{"compound": "amorphous In-Ga-Zn oxide (In:Ga:Zn = 3:1:1)", "system": "In atom (bonded to 5 O; to 6 O without the defect; 2.44 Å from the defect) at an O vacancy holding one H (charge +1; as H on metal; the missing O was bonded to 3 In and 1 Ga; nearest metals Ga at 2.0 Å, In at 2.3 Å, In at 2.4 Å, In at 2.5 Å and In at 2.9 Å)", "method": "r2SCAN", "remark": "not checked against measurements; a learned potential made the glass; without the cell's charged background, about 0.2 eV higher per unit of positive charge; with the core hole its sign may differ", "initial-state In 1s binding-energy shift (relative to its element's mean in the defect-free film) [eV]": 0.19, "initial-state In 1s binding-energy shift (relative to the same atom without the defect) [eV]": 0.34}
{"compound": "wurtzite Al0.67Sc0.33N doped with 8.33% La on the cation sites", "system": "(0001) film at +3% biaxial strain, one quasi-random Al28Sc16La4N48 cell, lowest unconstrained path found for polarization reversal in 48 formula units", "method": "HSE06 on r2SCAN+rVV10 geometries", "calculated band gap (at the transition state) [eV]": 3.30}
{"compound": "isolated HfO2(111) slab of 5 cation planes built from the cubic P-43m phase", "system": "at -1.5% biaxial strain, bare, held to its symmetry", "method": "PBEsol on r2SCAN+rVV10 geometries", "remark": "not checked against measurements; keeps its phase only while its symmetry is held", "surface energy (mean of both faces, relative to the equally strained crystal) [J/m²]": 1.04, "energy relative to the bulk monoclinic (P21/c) phase without strain [meV per cation]": 448.1, "vacuum level at the polarization's positive face minus that at its negative face [eV]": -0.07}
{"compound": "ZnEt2 adsorbed on amorphous Si2N2O with 1.7 NH2, 3.4 OH and 3.4 NH per nm²", "system": "coverage 0.85 per nm², intact", "method": "HSE06-D3//r2SCAN+rVV10", "remark": "not checked against measurements; one small patch, and a learned potential made the glass; the surface is metastable, as it has a lower form", "adsorption energy (negative if bound) [eV]": -0.85}